compound; system; method; remark; O-H bond distance [Å]; d_O-O [Å]; shortest H-bond length H···A (accepted from O) [Å]; H···O hydrogen-bond length (as donor) [Å]; height relative to the topmost heavy atom of the surface before adsorption [Å]
α-cristobalite SiO2(101) surface with 4.9 single silanol groups per nm²; "O atom (in C10H24N3O3W; bonded to H and O; accepting 2 H bonds from O, donating an H bond to O) of the adsorbed product of the step O-W(NtBu)2(NMe2)* + O3 → O-W(NtBu)2(NMeCH2-OOOH)* (earlier: W(NtBu)2(NMe2)2 binds at O-H and loses NMe2 as HNMe2), at a coverage of 0.61/nm²"; r2SCAN+rVV10; the product may have lower forms; 1.00; 1.44; 1.77; 1.60; 1.1